First-principles data

Ta3Mo2Fe (P4/mmm), (110) surface, 8.9 Å film / PET-OMat-S (machine-learned potential) / surface energy 2.54 J/m²
Y₄AgIn (P4/mmm), (110)-oriented surface, film thickness 7.5 Å / r2SCAN / surface energy 0.93 J/m²